First-principles data

Formula & Space group & System & Theory & Result \\
\hline
Zr$_{4}$NbZn$_{3}$ & P4/mmm, #123 & sodium at the zirconium position (next to 4 Nb, 4 Zn and 6 Zr), 25% Na-doped & hybrid DFT (HSE06) & DOS within ~0.4 eV of E$_{F}$ 0.664 states/eV per atom \\
ScNiCu & I4mm, #107 & platinum at the copper position, 1 out of 9 & SG4 & substitution energy E$_{sub}$ -1.14 eV \\